{"compound": "monoclinic Np₃CdTl₂O₁₂", "space_group": "No. 12", "method": "r²SCAN", "electron effective mass for density of states calculations [m_0]": 24, "effective density of states in the conduction band at 300 K [cm⁻³]": 3e+21, "energy of the next same-spin conduction band above the lowest conduction band [eV]": 0.00, "m*_DOS,h [m_0]": 20, "effective density of states for holes at T = 300 K [cm⁻³]": 2.3e+21, "E(VB) − E(VB−1) in the spin channel of the valence-band maximum [eV]": 0.52}
{"compound": "monoclinic C₁₆H₁₄Cu₂I₂N₄S₂", "space_group": "No. 14", "method": "r2SCAN+rVV10", "electron effective mass for density of states calculations [m_0]": 4.2, "effective density of states in the conduction band at 300 K [cm⁻³]": 2.2e+20, "energy separation to the next conduction band [eV]": 0.00, "hole effective mass [m_0]": 2.9, "m*_DOS,h [m_0]": 6.5, "effective density of states for holes at T = 300 K [cm⁻³]": 4.1e+20}
{"compound": "CmBrCl2", "space_group": "Pm", "method": "r2SCAN+rVV10", "electron effective mass for density of states calculations [m_0]": 28, "effective density of states in the conduction band at 300 K [cm⁻³]": 3.7e+21, "energy of the next same-spin conduction band above the lowest conduction band [eV]": 0.00, "hole effective mass [m_0]": 4.5, "m*_DOS,h [m_0]": 5.3, "effective density of states for holes at T = 300 K [cm⁻³]": 3e+20}
{"compound": "triclinic C₁₃H₁₂AgN₃S₂", "space_group": "No. 2", "method": "r2SCAN+rVV10", "electron effective mass for density of states calculations [m_0]": 4.3, "effective density of states in the conduction band at 300 K [cm⁻³]": 2.2e+20, "energy separation to the next conduction band [eV]": 0.15, "hole effective mass [m_0]": 6.4, "m*_DOS,h [m_0]": 6.3, "effective density of states for holes at T = 300 K [cm⁻³]": 4e+20}